Relaxed structures from a DFT study of the reaction O-H* + Sn(OMe)4 → O-Sn(OMe)3* + MeOH (first ligand exchange) on hydroxylated β-Ga2O3(010), with 5.8 terminal OH and 5.8 bridging OH per nm²

They can include metastable forms and reference structures, such as a clean host or a free molecule. Learned potentials proposed many of the starting structures, and made any amorphous part.

A slab (C4Ga48H44O92Sn), relaxed in r2SCAN+rVV10 with the first 64 atoms held:
189
Lattice="11.595 0 0 -2.9132 11.8541 0 0 0 30" pbc="T T F"
H 0.086 2.013 6
H 5.876 2.017 6.003
H 3.481 5.823 6.08
H 9.279 5.826 6.08
H 0.776 6.104 6.14
H 6.575 6.106 6.142
H 3.143 9.469 6.338
H 8.938 9.467 6.337
O 2.661 6.245 6.365
O 8.458 6.245 6.366
O -0.102 5.953 6.536
O 5.697 5.956 6.537
O 2.764 10.25 6.752
O 8.56 10.249 6.75
O -0.211 1.915 6.909
O 5.583 1.913 6.912
H -0.789 7.461 7.335
H 5.008 7.463 7.335
H 4.661 0.448 7.402
H 10.461 0.448 7.402
H -1.98 11.414 7.382
H 3.818 11.414 7.382
H 4.384 3.201 7.571
H 10.173 3.206 7.567
Ga 0.117 4.928 8.009
Ga 5.914 4.929 8.009
Ga 2.827 6.977 7.999
Ga 8.624 6.977 8
O 1.466 0.061 8.066
O 7.263 0.061 8.067
O -1.32 7.886 8.054
O 4.477 7.888 8.054
O 1.3 11.826 8.139
O 7.098 11.827 8.137
O 1.547 3.789 8.156
O 7.344 3.789 8.156
O 4.306 3.982 8.152
O 10.102 3.982 8.155
O 1.374 8.075 8.207
O 7.172 8.075 8.207
Ga 1.709 9.922 8.244
Ga 7.506 9.922 8.243
Ga 1.116 1.959 8.26
Ga 6.912 1.959 8.261
Ga 2.921 4.041 9.534
Ga 8.717 4.042 9.535
Ga 4.236 1.048 9.645
Ga 10.034 1.049 9.644
O 2.686 2.036 9.598
O 8.483 2.036 9.598
O 0.06 5.902 9.586
O 5.857 5.903 9.587
O 2.857 5.961 9.554
O 8.654 5.961 9.555
Ga -0.029 7.827 9.558
Ga 5.768 7.827 9.558
O 0.17 9.835 9.603
O 5.967 9.835 9.604
Ga -1.381 10.825 9.586
Ga 4.416 10.825 9.586
O 2.834 9.941 9.747
O 8.632 9.941 9.747
O 0.026 1.931 9.768
O 5.823 1.93 9.769
O 4.502 7.882 11.039
O 1.548 3.854 11.118
O 7.339 3.856 11.141
O 4.152 3.986 11.059
O 9.951 3.985 11.052
Ga -0.026 4.847 11.085
Ga 5.759 4.849 11.084
Ga 2.893 7 11.076
Ga 8.7 7.008 11.07
O -1.288 7.877 11.051
O 1.328 8.004 11.132
O 7.124 8.015 11.144
O -1.405 11.813 11.148
O 4.284 0.039 11.178
O 10.059 0.043 11.187
Ga 1.336 1.876 11.199
Ga 7.121 1.88 11.22
Ga 1.548 9.98 11.208
Ga 7.345 9.988 11.207
O 4.4 11.823 11.157
O 2.785 2.054 12.616
Ga 2.977 4.054 12.581
Ga 8.792 4.059 12.562
O 0.041 5.887 12.601
O 5.842 5.912 12.594
O 2.821 5.966 12.593
O 8.602 5.967 12.589
Ga -0.114 7.802 12.592
Ga 5.653 7.821 12.559
O 0.099 9.792 12.62
Ga 4.357 1.06 12.714
Ga 10.146 1.073 12.716
O 0.157 1.934 12.704
O 5.969 1.931 12.746
O 8.571 2.082 12.675
O 5.883 9.8 12.668
O 2.726 9.92 12.731
O 8.498 9.938 12.745
Ga -1.469 10.787 12.685
Ga 4.313 10.822 12.709
O 4.252 4.036 14.049
O 10.058 4.039 14.047
O 4.359 7.83 14.04
O -1.388 7.853 14.042
O 1.61 3.88 14.117
Ga 5.826 4.927 14.135
Ga 8.629 6.964 14.131
Ga 1.436 1.894 14.174
O 7.382 3.932 14.205
Ga 0.073 4.909 14.16
Ga 2.774 6.903 14.178
O 1.261 7.96 14.151
O 7.055 7.951 14.18
Ga 1.448 9.923 14.208
Ga 7.242 9.974 14.222
O -1.451 11.835 14.203
O 1.419 11.841 14.208
O 10.072 0.059 14.259
Ga 7.21 1.92 14.256
O 4.386 11.846 14.258
O 2.853 2.056 15.494
Ga 8.922 4.058 15.512
Ga 5.518 7.857 15.48
O 0.014 9.767 15.515
O 0.068 2.039 15.588
O 8.607 2.205 15.643
Ga 3.13 3.928 15.591
Ga -0.298 7.895 15.633
O 5.847 9.692 15.602
O 5.872 1.932 15.684
O 0.007 5.932 15.69
O 2.772 5.852 15.696
O 8.613 5.907 15.676
O 5.824 6.004 15.694
Ga 4.271 0.972 15.762
Ga 10.065 1.102 15.786
O 2.789 9.905 15.784
O 8.517 9.969 15.762
Ga 4.434 10.85 15.809
Ga -1.403 10.869 15.769
H 5.737 2.74 16.224
H 0.419 2.617 16.288
H 5.297 5.423 16.325
H 9.144 6.503 16.336
H 2.234 10.381 16.457
H 7.989 10.427 16.458
O 4.613 4.024 16.822
H 9.238 8.443 16.769
H 3.541 8.523 16.79
O -1.729 7.715 16.877
O 1.653 3.824 17.065
O 1.077 7.854 17.14
O 4.297 7.96 17.079
Sn 1.368 5.851 17.213
O 10.275 0.143 17.312
O 9.782 4.014 17.292
O 1.534 11.823 17.261
O -1.269 11.594 17.418
O 4.636 11.611 17.428
H 3.892 7.173 17.558
H 0.65 11.67 17.635
H 0.775 0.022 17.734
H 6.782 0.294 17.659
H 4.31 4.295 17.696
H 6.469 11.812 17.662
H 9.601 3.212 17.792
H -1.062 4.632 17.816
H 2.206 2.035 17.913
C 1.895 3.029 18.234
H 0.11 9.361 18.17
C 0.991 8.726 18.266
H 1.882 9.358 18.321
O 2.997 6.069 18.434
O -0.143 5.315 18.527
H 0.974 2.958 18.818
H 2.67 3.474 18.865
H -1.203 7.044 19.022
H 0.913 8.16 19.196
C -0.814 6.136 19.485
C 2.941 6.171 19.847
H 9.944 5.563 19.894
H 2.798 7.208 20.171
H 2.131 5.563 20.265
H 3.884 5.811 20.271
H -0.138 6.385 20.307

A slab (C4Ga48H44O92Sn), relaxed in r2SCAN+rVV10 with the first 64 atoms held:
189
Lattice="11.595 0 0 -2.9132 11.8541 0 0 0 30" pbc="T T F"
H 0.086 2.013 6
H 5.876 2.017 6.003
H 3.481 5.823 6.08
H 9.279 5.826 6.08
H 0.776 6.104 6.14
H 6.575 6.106 6.142
H 3.143 9.469 6.338
H 8.938 9.467 6.337
O 2.661 6.245 6.365
O 8.458 6.245 6.366
O -0.102 5.953 6.536
O 5.697 5.956 6.537
O 2.764 10.25 6.752
O 8.56 10.249 6.75
O -0.211 1.915 6.909
O 5.583 1.913 6.912
H -0.789 7.461 7.335
H 5.008 7.463 7.335
H 4.661 0.448 7.402
H 10.461 0.448 7.402
H -1.98 11.414 7.382
H 3.818 11.414 7.382
H 4.384 3.201 7.571
H 10.173 3.206 7.567
Ga 0.117 4.928 8.009
Ga 5.914 4.929 8.009
Ga 2.827 6.977 7.999
Ga 8.624 6.977 8
O 1.466 0.061 8.066
O 7.263 0.061 8.067
O -1.32 7.886 8.054
O 4.477 7.888 8.054
O 1.3 11.826 8.139
O 7.098 11.827 8.137
O 1.547 3.789 8.156
O 7.344 3.789 8.156
O 4.306 3.982 8.152
O 10.102 3.982 8.155
O 1.374 8.075 8.207
O 7.172 8.075 8.207
Ga 1.709 9.922 8.244
Ga 7.506 9.922 8.243
Ga 1.116 1.959 8.26
Ga 6.912 1.959 8.261
Ga 2.921 4.041 9.534
Ga 8.717 4.042 9.535
Ga 4.236 1.048 9.645
Ga 10.034 1.049 9.644
O 2.686 2.036 9.598
O 8.483 2.036 9.598
O 0.06 5.902 9.586
O 5.857 5.903 9.587
O 2.857 5.961 9.554
O 8.654 5.961 9.555
Ga -0.029 7.827 9.558
Ga 5.768 7.827 9.558
O 0.17 9.835 9.603
O 5.967 9.835 9.604
Ga -1.381 10.825 9.586
Ga 4.416 10.825 9.586
O 2.834 9.941 9.747
O 8.632 9.941 9.747
O 0.026 1.931 9.768
O 5.823 1.93 9.769
O -1.293 7.876 11.048
O 4.503 7.883 11.044
O 1.547 3.859 11.123
O 7.34 3.851 11.134
O 4.148 3.99 11.062
O 9.952 3.978 11.051
Ga -0.03 4.847 11.087
Ga 5.761 4.845 11.079
Ga 2.893 7 11.08
Ga 8.696 7.001 11.078
O 1.325 8.003 11.131
O 7.125 8.015 11.147
O -1.405 11.816 11.147
O 4.278 0.039 11.177
O 10.064 0.04 11.186
Ga 1.335 1.879 11.201
Ga 7.126 1.879 11.216
Ga 1.547 9.979 11.201
Ga 7.348 9.986 11.208
O 4.405 11.822 11.154
O 2.78 2.062 12.617
Ga 8.796 4.048 12.565
Ga 2.971 4.064 12.584
O 0.041 5.886 12.605
O 5.84 5.912 12.586
O 2.826 5.979 12.608
O 8.61 5.954 12.587
Ga -0.128 7.797 12.584
Ga 5.66 7.819 12.564
O 0.094 9.789 12.62
Ga 4.353 1.07 12.706
Ga 10.155 1.065 12.718
O 0.161 1.936 12.711
O 5.973 1.919 12.739
O 8.578 2.068 12.671
O 5.887 9.797 12.672
O 2.728 9.922 12.719
O 8.5 9.944 12.748
Ga -1.47 10.794 12.686
Ga 4.317 10.821 12.703
O 4.247 4.026 14.045
O 1.61 3.892 14.139
O 10.071 4.021 14.052
Ga 5.83 4.905 14.111
O -1.396 7.831 14.051
O 4.383 7.838 14.067
O 1.26 7.961 14.143
Ga 1.441 1.904 14.182
Ga 7.218 1.918 14.25
O 7.381 3.91 14.157
Ga 0.067 4.918 14.173
Ga 2.793 6.926 14.193
Ga 8.633 6.887 14.175
O 7.082 7.944 14.188
Ga 1.441 9.939 14.185
Ga 7.249 9.966 14.224
O -1.456 11.843 14.204
O 1.397 11.852 14.198
O 10.08 0.056 14.266
O 4.399 11.839 14.262
O 2.856 2.06 15.503
Ga 8.906 4.101 15.508
Ga 5.575 7.832 15.487
O -0.005 9.769 15.51
O 0.084 2.002 15.618
Ga 3.143 3.935 15.597
Ga -0.243 7.893 15.576
O 5.857 9.682 15.606
O 5.886 1.918 15.67
O 8.6 2.234 15.656
O 2.818 5.88 15.716
O 8.635 5.897 15.717
O 0.04 5.952 15.705
O 5.825 5.97 15.658
O 2.753 9.888 15.692
Ga 4.281 0.976 15.758
Ga 10.048 1.119 15.781
O 8.523 9.965 15.795
Ga 4.399 10.79 15.773
Ga -1.402 10.893 15.772
H 5.745 2.729 16.207
H 0.391 2.619 16.302
H 5.331 5.402 16.319
H 2.219 10.282 16.416
H 9.303 6.888 16.532
H 7.983 10.448 16.467
H 9.172 8.5 16.641
O 4.654 3.988 16.806
O -1.804 7.768 16.853
O 1.714 3.868 17.089
Sn 1.421 5.895 17.229
O 0.985 7.865 17.16
O 4.456 0.012 17.284
O 10.207 0.123 17.295
O 9.905 3.941 17.281
O 4.771 7.842 17.331
O -1.266 11.592 17.433
O 4.545 11.34 17.495
H 6.402 11.759 17.626
H 0.786 0.048 17.742
H 4.397 4.126 17.722
H 4.077 7.192 17.723
H 4.61 8.728 17.684
H 0.658 11.727 17.66
H 9.647 3.206 17.846
H -1.033 4.57 17.793
H 3.748 11.816 17.766
H 2.268 2.076 17.926
H 0.267 9.531 18.129
C 1.062 8.791 18.234
H 2.028 9.306 18.228
C 1.946 3.065 18.251
O 3.05 6.237 18.432
O -0.037 5.348 18.573
H 1.02 2.985 18.825
H 2.709 3.509 18.899
H -1.08 7.102 19.033
H 0.946 8.284 19.194
C -0.702 6.193 19.504
C 3.02 6.274 19.849
H 10.043 5.644 19.921
H 2.217 5.647 20.25
H 3.971 5.899 20.243
H 2.875 7.294 20.223
H -0.036 6.459 20.332

A slab (C4Ga48H44O92Sn), relaxed in r2SCAN+rVV10 with the first 64 atoms held:
189
Lattice="11.595 0 0 -2.9132 11.8541 0 0 0 30" pbc="T T F"
H 0.086 2.013 6
H 5.876 2.017 6.003
H 3.481 5.823 6.08
H 9.279 5.826 6.08
H 0.776 6.104 6.14
H 6.575 6.106 6.142
H 3.143 9.469 6.338
H 8.938 9.467 6.337
O 2.661 6.245 6.365
O 8.458 6.245 6.366
O -0.102 5.953 6.536
O 5.697 5.956 6.537
O 2.764 10.25 6.752
O 8.56 10.249 6.75
O -0.211 1.915 6.909
O 5.583 1.913 6.912
H -0.789 7.461 7.335
H 5.008 7.463 7.335
H 4.661 0.448 7.402
H 10.461 0.448 7.402
H -1.98 11.414 7.382
H 3.818 11.414 7.382
H 4.384 3.201 7.571
H 10.173 3.206 7.567
Ga 0.117 4.928 8.009
Ga 5.914 4.929 8.009
Ga 2.827 6.977 7.999
Ga 8.624 6.977 8
O 1.466 0.061 8.066
O 7.263 0.061 8.067
O -1.32 7.886 8.054
O 4.477 7.888 8.054
O 1.3 11.826 8.139
O 7.098 11.827 8.137
O 1.547 3.789 8.156
O 7.344 3.789 8.156
O 4.306 3.982 8.152
O 10.102 3.982 8.155
O 1.374 8.075 8.207
O 7.172 8.075 8.207
Ga 1.709 9.922 8.244
Ga 7.506 9.922 8.243
Ga 1.116 1.959 8.26
Ga 6.912 1.959 8.261
Ga 2.921 4.041 9.534
Ga 8.717 4.042 9.535
Ga 4.236 1.048 9.645
Ga 10.034 1.049 9.644
O 2.686 2.036 9.598
O 8.483 2.036 9.598
O 0.06 5.902 9.586
O 5.857 5.903 9.587
O 2.857 5.961 9.554
O 8.654 5.961 9.555
Ga -0.029 7.827 9.558
Ga 5.768 7.827 9.558
O 0.17 9.835 9.603
O 5.967 9.835 9.604
Ga -1.381 10.825 9.586
Ga 4.416 10.825 9.586
O 2.834 9.941 9.747
O 8.632 9.941 9.747
O 0.026 1.931 9.768
O 5.823 1.93 9.769
O -1.293 7.875 11.049
O 4.503 7.885 11.042
O 1.547 3.86 11.123
O 7.34 3.851 11.133
O 4.148 3.989 11.061
O 9.952 3.978 11.05
Ga -0.03 4.847 11.087
Ga 5.761 4.843 11.077
Ga 2.894 7.001 11.079
Ga 8.696 7 11.08
O 1.324 8.003 11.131
O 7.125 8.016 11.146
O -1.405 11.816 11.147
O 4.278 0.04 11.178
O 10.065 0.041 11.186
Ga 1.334 1.88 11.202
Ga 7.126 1.878 11.217
Ga 1.547 9.98 11.201
Ga 7.347 9.987 11.207
O 4.404 11.821 11.154
O 2.78 2.062 12.619
Ga 8.794 4.048 12.563
Ga 2.97 4.064 12.584
O 0.041 5.884 12.607
O 5.84 5.912 12.583
O 2.826 5.979 12.607
O 8.609 5.954 12.59
Ga -0.13 7.796 12.584
Ga 5.662 7.819 12.561
O 0.093 9.789 12.619
Ga 4.352 1.069 12.71
Ga 10.155 1.068 12.718
O 0.161 1.937 12.711
O 5.971 1.918 12.74
O 8.576 2.067 12.671
O 5.888 9.799 12.67
O 2.726 9.922 12.719
O 8.5 9.946 12.748
Ga -1.47 10.795 12.685
Ga 4.316 10.821 12.704
O 4.247 4.027 14.045
O 1.611 3.891 14.14
O 10.068 4.017 14.052
Ga 5.828 4.907 14.108
O -1.396 7.828 14.052
O 4.385 7.839 14.061
O 1.257 7.959 14.142
Ga 1.443 1.905 14.184
O 7.377 3.908 14.153
Ga 0.066 4.913 14.174
Ga 2.795 6.93 14.188
Ga 8.632 6.885 14.182
O 7.083 7.945 14.185
Ga 1.439 9.94 14.186
Ga 7.248 9.969 14.222
O -1.457 11.845 14.202
O 1.399 11.852 14.203
O 10.078 0.059 14.266
Ga 7.212 1.917 14.251
O 4.395 11.839 14.263
O 2.858 2.06 15.508
Ga 8.895 4.104 15.5
Ga 5.578 7.834 15.48
O -0.011 9.77 15.502
O 0.081 2 15.617
Ga 3.148 3.936 15.598
Ga -0.238 7.888 15.571
O 5.857 9.685 15.602
O 5.879 1.918 15.675
O 8.592 2.236 15.658
O 0.036 5.944 15.71
O 2.82 5.889 15.713
O 8.635 5.897 15.721
O 5.825 5.971 15.653
O 2.762 9.866 15.682
Ga 4.277 0.965 15.77
Ga 10.041 1.122 15.782
O 8.523 9.963 15.794
Ga 4.395 10.789 15.774
Ga -1.405 10.895 15.769
H 5.757 2.719 16.227
H 0.368 2.637 16.29
H 5.329 5.399 16.312
H 2.227 10.198 16.433
H 7.981 10.444 16.467
H 9.332 6.904 16.571
H 9.192 8.501 16.657
O 4.64 4.005 16.823
O -1.78 7.776 16.873
O 1.716 3.884 17.077
O 1.035 7.9 17.128
Sn 1.426 5.912 17.222
O 10.2 0.124 17.295
O 9.91 3.937 17.269
O 4.768 7.845 17.322
O 1.538 11.848 17.292
O -1.273 11.604 17.426
O 4.531 11.328 17.499
H 6.396 11.758 17.628
H 0.776 0.054 17.732
H 4.36 4.246 17.712
H 4.067 7.19 17.682
H 4.571 8.733 17.652
H 0.653 11.727 17.674
H -1.099 4.627 17.775
H 3.722 11.783 17.772
H 2.277 2.099 17.924
H 9.587 3.261 17.872
H 0.206 9.569 17.995
C 1.897 3.072 18.236
C 0.779 8.69 18.285
O 3.068 6.22 18.431
O -0.128 5.509 18.504
H 0.935 2.933 18.738
H 1.728 9.016 18.723
H 2.596 3.532 18.944
H 0.197 8.13 19.022
C 3.074 6.447 19.83
C -0.16 5.392 19.91
H 4.024 6.916 20.107
H -1.111 4.934 20.205
H 2.265 7.109 20.153
H 0.65 4.766 20.301
H 2.989 5.507 20.386
H -0.102 6.371 20.396

A slab (C4Ga48H44O92Sn), relaxed in r2SCAN+rVV10 with the first 64 atoms held:
189
Lattice="11.595 0 0 -2.9132 11.8541 0 0 0 30" pbc="T T F"
H 0.086 2.013 6
H 5.876 2.017 6.003
H 3.481 5.823 6.08
H 9.279 5.826 6.08
H 0.776 6.104 6.14
H 6.575 6.106 6.142
H 3.143 9.469 6.338
H 8.938 9.467 6.337
O 2.661 6.245 6.366
O 8.458 6.245 6.366
O -0.102 5.953 6.536
O 5.697 5.956 6.538
O 8.56 10.249 6.75
O 2.764 10.25 6.752
O -0.211 1.915 6.909
O 5.583 1.913 6.912
H -0.789 7.461 7.334
H 5.008 7.463 7.335
H 4.661 0.448 7.402
H 10.461 0.448 7.402
H -1.98 11.414 7.382
H 3.818 11.414 7.382
H 4.384 3.201 7.571
H 10.173 3.206 7.567
Ga 0.117 4.928 8.009
Ga 5.914 4.929 8.009
Ga 2.827 6.977 7.999
Ga 8.624 6.977 8
O 1.466 0.061 8.066
O 7.262 0.062 8.067
O -1.32 7.886 8.054
O 4.476 7.888 8.054
O 1.3 11.826 8.138
O 7.098 11.827 8.137
O 1.547 3.789 8.156
O 7.344 3.789 8.156
O 4.306 3.982 8.152
O 10.102 3.982 8.155
O 1.374 8.075 8.206
O 7.172 8.075 8.206
Ga 1.709 9.922 8.244
Ga 7.506 9.922 8.244
Ga 1.116 1.959 8.26
Ga 6.912 1.959 8.261
Ga 2.921 4.041 9.534
Ga 8.717 4.042 9.535
Ga 4.236 1.048 9.644
Ga 10.034 1.049 9.644
O 2.686 2.036 9.598
O 8.483 2.036 9.598
O 0.06 5.902 9.586
O 5.857 5.903 9.587
O 2.857 5.961 9.554
O 8.654 5.961 9.554
Ga -0.03 7.827 9.558
Ga 5.768 7.827 9.558
O 0.17 9.834 9.603
O 5.967 9.835 9.604
Ga -1.381 10.825 9.586
Ga 4.416 10.825 9.586
O 2.834 9.941 9.747
O 8.632 9.941 9.747
O 0.026 1.931 9.768
O 5.823 1.93 9.769
O 4.159 3.988 11.047
O -1.295 7.886 11.035
O 1.543 3.856 11.135
O 7.347 3.855 11.119
O 9.948 3.986 11.059
Ga -0.039 4.848 11.081
Ga 5.776 4.85 11.088
Ga 2.9 7.011 11.066
Ga 8.694 7 11.078
O 4.513 7.87 11.057
O 1.328 8.019 11.14
O 7.125 8.001 11.136
O 4.393 11.813 11.149
O 4.264 0.048 11.191
O 10.078 0.035 11.176
Ga 1.324 1.879 11.218
Ga 7.131 1.876 11.203
Ga 1.547 9.993 11.209
Ga 7.345 9.976 11.21
O -1.4 11.822 11.156
Ga 2.996 4.063 12.546
O 8.581 2.052 12.616
Ga 8.774 4.053 12.582
O 0.041 5.919 12.585
O 5.85 5.881 12.614
O 2.8 5.97 12.584
O 8.623 5.967 12.596
Ga -0.139 7.83 12.554
Ga 5.683 7.795 12.6
O 5.894 9.78 12.628
Ga 4.348 1.079 12.724
Ga 10.149 1.054 12.713
O 0.163 1.928 12.737
O 5.954 1.942 12.71
O 2.772 2.089 12.674
O 0.088 9.808 12.658
O 2.704 9.939 12.748
O 8.518 9.912 12.736
Ga -1.489 10.816 12.706
Ga 4.332 10.79 12.687
O 10.045 4.035 14.047
O 4.251 4.065 14.044
O -1.435 7.843 14.028
O 7.414 3.881 14.122
Ga 0.012 4.941 14.127
Ga 2.82 6.967 14.127
O 4.431 7.797 14.069
Ga 1.395 1.912 14.248
Ga 7.234 1.895 14.183
O 1.56 3.929 14.181
Ga 5.881 4.903 14.172
Ga 8.586 6.905 14.18
O 7.053 7.936 14.176
O 1.257 7.963 14.166
Ga 7.241 9.914 14.218
Ga 1.449 9.995 14.225
O -1.415 11.847 14.249
O 4.346 11.837 14.203
O 7.206 11.833 14.205
O 4.274 0.08 14.272
O 8.652 2.056 15.497
Ga 3.055 4.057 15.463
Ga -0.274 7.879 15.469
O 5.797 9.753 15.511
O 5.861 2.045 15.593
O 2.789 2.219 15.645
Ga 8.942 3.929 15.602
O 0.052 9.715 15.578
O 0.066 1.921 15.673
O 2.771 5.913 15.675
O 8.592 5.862 15.702
O 0.024 6.02 15.675
Ga 5.52 7.873 15.661
Ga 10.063 0.96 15.763
Ga 4.253 1.125 15.814
O 5.828 5.846 15.793
O 8.587 9.913 15.778
O 2.721 9.957 15.764
Ga -1.364 10.861 15.807
Ga 4.387 10.863 15.767
H -0.076 2.734 16.207
H 6.194 2.598 16.317
H -0.486 5.437 16.316
H 3.323 6.526 16.331
H 2.192 10.434 16.451
H 8.035 10.362 16.471
H 4.959 4.882 16.598
O 10.462 4.014 16.797
H 3.472 8.402 16.823
H 9.374 8.542 16.784
O 4.078 7.65 16.882
O 4.35 4.152 16.995
O 7.557 3.87 17.099
O 6.929 7.888 17.115
O -1.454 7.988 17.054
O 4.489 0.092 17.285
Sn 7.301 5.899 17.314
O 7.326 11.82 17.267
O -1.158 11.611 17.428
O 4.531 11.606 17.407
H 9.748 7.167 17.533
H 6.442 11.686 17.649
H 6.572 0.015 17.733
H 0.982 0.273 17.681
H 10.197 4.257 17.691
H 0.694 11.784 17.67
H 8.037 2.039 17.903
H 4.172 4.502 17.88
H 6.021 9.52 17.988
C 7.734 3.029 18.244
C 6.65 8.681 18.278
O 9.034 6.146 18.409
O 5.915 5.621 18.737
H 7.589 9.065 18.687
H 6.785 2.951 18.781
H 8.49 3.435 18.924
H 6.119 8.089 19.027
C 9.13 6.633 19.744
H -1.659 7.371 19.798
C 6.114 5.351 20.105
H 8.21 7.114 20.081
H 7.089 4.904 20.327
H 5.348 4.645 20.449
H 9.361 5.813 20.43
H 6.02 6.264 20.708

A slab (Ga48H32O88), relaxed in r2SCAN+rVV10 with the first 64 atoms held:
168
Lattice="11.595 0 0 -2.9132 11.8541 0 0 0 30" pbc="T T F"
H 0.086 2.013 6
H 5.876 2.017 6.003
H 3.481 5.823 6.08
H 9.279 5.826 6.08
H 0.776 6.104 6.14
H 6.575 6.106 6.142
H 3.143 9.469 6.338
H 8.938 9.467 6.337
O 2.661 6.245 6.366
O 8.458 6.245 6.366
O -0.102 5.953 6.536
O 5.697 5.956 6.538
O 8.56 10.249 6.75
O 2.764 10.25 6.752
O -0.211 1.915 6.909
O 5.583 1.913 6.912
H -0.789 7.461 7.334
H 5.008 7.463 7.335
H 4.661 0.448 7.402
H 10.461 0.448 7.402
H -1.98 11.414 7.382
H 3.818 11.414 7.382
H 4.384 3.201 7.571
H 10.173 3.206 7.567
Ga 0.117 4.928 8.009
Ga 5.914 4.929 8.009
Ga 2.827 6.977 7.999
Ga 8.624 6.977 8
O 1.466 0.061 8.066
O 7.262 0.062 8.067
O -1.32 7.886 8.054
O 4.476 7.888 8.054
O 1.3 11.826 8.138
O 7.098 11.827 8.137
O 1.547 3.789 8.156
O 7.344 3.789 8.156
O 4.306 3.982 8.152
O 10.102 3.982 8.155
O 1.374 8.075 8.206
O 7.172 8.075 8.206
Ga 1.709 9.922 8.244
Ga 7.506 9.922 8.244
Ga 1.116 1.959 8.26
Ga 6.912 1.959 8.261
Ga 2.921 4.041 9.534
Ga 8.717 4.042 9.535
Ga 4.236 1.048 9.644
Ga 10.034 1.049 9.644
O 2.686 2.036 9.598
O 8.483 2.036 9.598
O 0.06 5.902 9.586
O 5.857 5.903 9.587
O 2.857 5.961 9.554
O 8.654 5.961 9.554
Ga -0.03 7.827 9.558
Ga 5.768 7.827 9.558
O 0.17 9.834 9.603
O 5.967 9.835 9.604
Ga -1.381 10.825 9.586
Ga 4.416 10.825 9.586
O 2.834 9.941 9.747
O 8.632 9.941 9.747
O 0.026 1.931 9.768
O 5.823 1.93 9.769
O 9.95 3.983 11.046
O -1.293 7.882 11.039
O 4.507 7.875 11.043
O 7.339 3.848 11.133
O 1.544 3.851 11.136
O 4.152 3.983 11.051
Ga -0.032 4.842 11.071
Ga 5.764 4.846 11.08
Ga 2.898 7.001 11.073
Ga 8.697 7.002 11.072
O 1.33 8.014 11.141
O 7.128 8.008 11.139
O 4.276 0.047 11.185
O 10.074 0.046 11.188
Ga 1.326 1.876 11.218
Ga 7.127 1.871 11.221
Ga 1.548 9.99 11.216
Ga 7.347 9.988 11.212
O -1.402 11.82 11.151
O 4.394 11.816 11.151
Ga 2.996 4.048 12.573
Ga 8.783 4.043 12.559
O 0.056 5.91 12.57
O 5.841 5.89 12.597
O 2.817 5.964 12.596
O 8.611 5.959 12.589
Ga -0.129 7.827 12.567
Ga 5.674 7.807 12.57
O 5.896 9.792 12.643
Ga 4.352 1.066 12.723
Ga 10.152 1.06 12.733
O 0.168 1.931 12.74
O 2.775 2.063 12.655
O 8.577 2.06 12.652
O 0.088 9.805 12.65
O 2.703 9.937 12.748
O 8.507 9.936 12.745
Ga -1.479 10.815 12.7
Ga 4.321 10.796 12.692
O 5.966 1.931 12.753
O 4.294 3.975 14.02
O 10.093 4.014 13.997
O -1.421 7.847 14.016
O 4.38 7.867 14.013
Ga 0.087 4.899 14.088
Ga 5.87 4.882 14.131
Ga 2.796 6.977 14.132
Ga 8.592 6.954 14.135
O 4.262 0.038 14.241
Ga 1.429 1.917 14.241
Ga 7.216 1.887 14.248
O 1.64 3.907 14.179
O 7.433 3.902 14.17
O 7.037 7.939 14.168
O 1.242 7.97 14.174
Ga 7.238 9.943 14.226
O -1.443 11.848 14.239
O 4.391 11.818 14.219
O 10.085 0.022 14.258
Ga 1.45 9.968 14.251
Ga 8.994 3.998 15.503
Ga 5.473 7.841 15.543
Ga -0.314 7.857 15.531
O 2.815 2.153 15.646
O 8.615 2.158 15.604
Ga 3.214 4.009 15.555
O 2.833 5.904 15.645
O 5.87 5.946 15.649
O 0.099 5.964 15.605
O 0.017 9.705 15.601
O 5.85 9.69 15.602
O 0.058 1.996 15.666
O 8.641 5.885 15.672
O 8.555 9.87 15.744
Ga 4.263 1.024 15.813
Ga 10.046 1.031 15.805
O 5.926 1.902 15.778
O 2.744 9.954 15.771
Ga -1.415 10.83 15.778
Ga 4.417 10.818 15.785
H -0.091 2.822 16.174
H -0.349 5.476 16.335
H 5.368 5.457 16.363
H 3.334 6.401 16.356
H 9.178 6.393 16.353
H 6.474 1.473 16.485
H 7.992 10.253 16.451
H 2.216 10.408 16.484
O 10.334 4.041 16.845
O 4.316 4.282 17.013
O -1.382 7.507 17.012
O 4.369 7.563 17
H 1.528 0.862 17.113
O 7.323 0.043 17.226
O 10.147 0.011 17.302
H 3.922 8.345 17.336
O -1.43 11.775 17.331
O 1.426 11.801 17.256
H 4.75 3.495 17.351
H -1.818 8.273 17.395
H 8.196 0.066 17.643
H 0.531 11.649 17.6
H 11.027 0.114 17.699
H 10.055 3.992 17.762
